1. La2Mg3Cu2 (space group C2/m): r2SCAN meta-GGA volume 24 Å³/atom
2. C2PCl9 (space group R-3m): r2SCAN+rVV10 electron effective mass 2.00 m_e
3. Sc4Co3Ga (space group P4/mmm): r2SCAN meta-GGA electrons per atom (filled shells, Ga 4p) 2.9, band centre from the Fermi level (filled shells, Ga 4p) -2.20 eV
4. CaCo4As2 (space group P4_2/mnm): r2SCAN meta-GGA site moments (Co) 1.73 μB
5. Y2Zn3Si (space group Pmc2_1): r2SCAN meta-GGA plasma frequency 2.21 eV, rms Fermi velocity 3.70 ×10⁵ m/s, resistivity times mean free path 42.8 ×10⁻¹⁶ Ω m², lowest plasma frequency 1.29 eV, highest plasma frequency 2.60 eV, resistivity times mean free path along best axis 32.4 ×10⁻¹⁶ Ω m²
6. Fr2KTlBr6 (space group Fm-3m): r2SCAN+rVV10 mean Bader charge (Fr) 0.88 e, mean Bader charge (K) 0.82 e, mean Bader charge (Tl) 1.20 e, mean Bader charge (Br) -0.63 e
7. Hf6CoGe2 (space group P-62m): r2SCAN meta-GGA plasma frequency 3.55 eV, rms Fermi velocity 3.21 ×10⁵ m/s, resistivity times mean free path 13.0 ×10⁻¹⁶ Ω m², lowest plasma frequency 2.29 eV, highest plasma frequency 5.22 eV, resistivity times mean free path along best axis 6.18 ×10⁻¹⁶ Ω m²
8. La2FeAgC (space group P4/mmm): r2SCAN meta-GGA (remark: metallic, and in good metals electrons carry most of the heat) bulk over shear modulus 2.06, longitudinal sound speed 4.34 km/s, transverse sound speed 2.36 km/s, mean sound speed 2.63 km/s, Debye temperature 280 K, minimum lattice thermal conductivity 0.64 W/(m K)
9. MnTiN2 (space group I4_1/amd): r2SCAN meta-GGA absorption of a small sphere in water (400 to 700 nm) 24 μm²/μm³, absorption of a small sphere in water (700 to 1350 nm) 9.6 μm²/μm³
10. YCuZnGa2 (space group I-4m2): r2SCAN meta-GGA quadrupole coupling size (Ga) 8.53 MHz, highest NQR line (Ga) 4.33 MHz
11. KCO (space group I4/mmm): r2SCAN meta-GGA energy above hull 357 meV/atom, cohesive energy 4.70 eV/atom, density 2.30 g/cm³
12. K4Al2Nb11O20F (space group I4/mmm): r2SCAN meta-GGA elastic constant (C11) 291 GPa, elastic constant (C12) 120 GPa, elastic constant (C13) 83.1 GPa, elastic constant (C33) 254 GPa, elastic constant (C44) 76.6 GPa, elastic constant (C66) 108 GPa
13. Hf2RhPd (space group C2/m): r2SCAN meta-GGA states at Fermi level with spin-orbit coupling 0.64 per eV per atom
14. CsCaTiBr6 (space group C2): r2SCAN+U+rVV10 nearest neighbours (Ti–Br) 2.59 Å, nearest neighbours (Ca–Br) 2.86 Å, nearest neighbours (Cs–Br) 3.56 Å
15. SiTeS (space group P2_1/c): r2SCAN+rVV10 shifted to the HSE06 gap refractive index at long wavelengths 2.47, electronic permittivity 6.10, refractive index at 589 nm 2.66, birefringence at long wavelengths 0.267, birefringence at 589 nm 0.360, Abbe number 8.8
16. Sr4Ag3Al (space group Pmm2): r2SCAN meta-GGA elastic constant (C44) 17.5 GPa, elastic constant (C55) 15.8 GPa, elastic constant (C66) 18.7 GPa